{"compound": "reconstructed, initially unterminated m-HfO2(001) with 2 F substituting for each O (5.7 per nm²)", "system": "recoil ejection of HfF4 from the surface, 11.91 eV recoil along the outward surface normal applied to HfF4 as a unit, bridging ligands included, 3 Hf-O and 3 F-Hf surface bonds, Hf 1.69 Å beneath the topmost atom, 1.06 nm² supercell, T = 0 K, single MD trajectory", "method": "r2SCAN molecular dynamics", "remark": "may be off, as the trajectory didn't conserve energy well", "sum of the sphere-projected local magnetic moments on the HfF4 at 20.04 fs [Bohr magnetons]": 0.00, "sum of the sphere-projected local magnetic moments on the HfF4 at 38.04 fs [Bohr magnetons]": 0.00, "sum of the sphere-projected local magnetic moments on the HfF4 at 62.04 fs [Bohr magnetons]": 0.00, "sum of the sphere-projected local magnetic moments on the HfF4 at 89.04 fs [Bohr magnetons]": 0.00, "sum of the sphere-projected local magnetic moments on the HfF4 at 123.65 fs [Bohr magnetons]": 0.00, "sum of the sphere-projected local magnetic moments on the HfF4 at 164.52 fs [Bohr magnetons]": 0.00}